{"compound": "Fe4Mn3", "space_group": "I4/mmm", "method": "PET-OMat-S (machine-learned potential)", "average volume per atom [A^3/atom]": 11.2}